First-principles data

HSE gives Pb incorporated on the Si sublattice (Pb_{Si}) (site 2 of 2) in ordered TiPtGe0.25Si0.75 in I-42m (1 out of 6) a theoretical widest gap near the Fermi level of 1.606 eV and a theoretical gap between filled and empty levels of 1.606 eV.

GGA-PBEsol predicts that a (0001)-oriented surface of Co9Nb2Ta in R-3m (slab thickness = 12.3 Å) has a mean distance to the nearest neighbour of 2.468 Å, a distance between the film's outermost nuclei of 10.27 Å and a shortest distance between two atoms of 2.416 Å.

r2SCAN+SOC predicts that Sb incorporated on the Sn sublattice (Sb_{Sn}) (site 1 of 3) in ordered Sn1.5Ge3.5C in Cm (1 out of 9) has a density of states within about 0.4 eV of the Fermi level of 0.158 states/eV per atom.

DFT-LDA gives the (001) surface of Ni4Al in I4/m (5.3 Å film) a work function of 4.99 eV.

GGA-PBEsol predicts that Li incorporated on the Mg sublattice (Li_{Mg}) in Ag6BiMg in P-6m2 (1 out of 6) has a density of states within about 0.4 eV of the Fermi level of 0.312 states/eV per atom.

GFN1-xTB (tight binding) gives Nb4GaS8 in F-43m a density of states within about 0.4 eV of the Fermi level of 0.870 states/eV per atom.

rVV10 predicts that ordered PdSe0.5Te0.75S0.75 in P1 has a density of states within about 0.4 eV of the Fermi level of 0.569 states/eV per atom.

MACE-MPA-0 (machine-learned potential) predicts that N7NbTi2Zr4 in R-3m has a bulk modulus of 262 GPa.

GGA-PBEsol gives Sb incorporated on the Ta sublattice (Sb_{Ta}) in O6Ta2V in P4_2/mnm (1 out of 8) (remark: not the ground state) a substitution energy of 4.31 eV.

GGA-PBEsol gives the (10-11) surface of DyAl2Si2 in P-3m1 (12.6 Å film) (remark: not the ground state) a surface energy of 0.90 J/m2.

r²SCAN gives F10LaLuSr2 in C2 (remark: doubtful: the cell and its end members may not have kept one structure) an energy of mixing from SrLuF5 and SrLaF5 in the C2/c structure of 8.982 meV/atom.

r²SCAN gives a neutral Cu vacancy (site 2 of 4) in Cu9Zn2Ge in P4/mmm (48-atom cell) a density of states within about 0.4 eV of the Fermi level of 0.281 states/eV per atom.

DFT-LDA gives Ga substituting for In (10-fold site) in Ag4In5 in C2/m (1 in 15) (remark: doubtful: it includes the strain energy of another functional's geometry) a substitution energy of -0.02 eV.

r²SCAN gives La incorporated on the Ti sublattice (La_{Ti}) in rutile O2Ti in P4_2/mnm (6.25% La-doped) a lattice constant a of 4.647 Å, a lattice constant c of 3.018 Å, a mean distance from the doped site to its 6 nearest neighbours of 2.315 Å and a change in volume per atom of 4.418 %.

HSE predicts that a (100)-oriented surface of Au4Pd3Y in I4/mmm (slab thickness = 8.1 Å) (remark: doubtful: it includes the strain energy of another functional's geometry) has a surface energy of 1.12 J/m2.

DFT-LDA gives a (10-10)-oriented surface of CuIn2Ni2 in P-3m1 (slab thickness = 3.6 Å) (remark: doubtful) a density of states within about 0.2 eV of the Fermi level of 0.878 states/eV per atom.

r²SCAN gives a (001)-oriented surface of GeSiTi in P2/c (slab thickness = 8.4 Å) a theoretical band gap of 0.00 eV.

N12 gives In incorporated on the W sublattice (In_{W}) in triclinic CuO4W in P-1 (1 out of 4) (remark: not the ground state) a net spin moment of the cell of 2.992 μB and a largest spin moment on one atom of 0.772 μB.

HSE predicts that a neutral Se-site vacancy (V_{Se}) (site 4 of 8) in ordered CuGa0.75Al0.25Se2 in P1 (calculated in a cell of 32 atoms) has a theoretical widest gap near the Fermi level of 1.740 eV and a theoretical gap between filled and empty levels of 1.740 eV.

GGA-PBEsol gives a neutral In-site vacancy (V_{In}) in ordered Zr3In0.5Al0.5 in Pm-3 (32-atom cell, chemical potentials of the pure elements) a formation energy of 3.59 eV.

MS2 predicts that a (010)-oriented surface of AlAs2Ga2P in Imm2 (slab thickness = 11.9 Å) has an electron affinity of 4.23 eV.

GGA-PBEsol gives a neutral O interstitial in UWB4 in Cmmm (24-atom cell) (remark: doubtful) a net spin moment of the cell of 0.000 μB and a largest spin moment on one atom of 0.000 μB.

optB88-vdW gives a (100)-oriented surface of HfMgZn in P4/nmm (slab thickness = 8.0 Å) (remark: doubtful: it includes the strain energy of another functional's geometry) a surface energy of 1.38 J/m2.

HISS gives a (110)-oriented surface of PdRu4Si5 in P4/mmm (slab thickness = 8.3 Å) (remark: doubtful: it includes the strain energy of another functional's geometry) a surface energy of 1.64 J/m2.